Simulation summary

crystal & symmetry & system & functional & result \\
\hline
threefold F beside Y in HfO2, 2 nm on 1.15 nm of SiO2 with a dipole of +0.2 V & - & - & HSE06 trap levels in a multiphonon trap-assisted tunnelling and Tsu-Esaki device model & decimal logarithm of the gate current per unit area in amperes per square centimetre -2.69 \\
RbHS & Pnma & - & r²SCAN & net magnetization 0.00 μ_B/atom \\
Ca3O4H2 (0001) surface & R-3m & - & r2SCAN+rVV10 & surface energy 0.28 J/m^2 \\
SnAs2O7 & R-3 & - & r2SCAN+rVV10 & heat of formation -1.48 eV per atom \\
PaN & Fm-3m & (311) surface & GGA-PBE & surface energy 1.99 J/m^2 \\
TaOBr2 & C2/m & - & HSE06+D3 & net magnetization 0.00 μ_B/atom \\
Rh3Sb2Te6 & R-3 & - & r²SCAN & heat of formation -0.37 eV per atom \\
GeSi4O25As6 & R-3 & - & r²SCAN & atomic volume 13.5 Å³ per atom \\